{"compound": "YPtGe", "space_group": "Pnma", "method": "r2SCAN meta-GGA", "average vibrational frequency of the yttrium atoms [1/cm]": 139, "average vibrational frequency of the platinum atoms [1/cm]": 92, "average vibrational frequency of the germanium atoms [1/cm]": 169}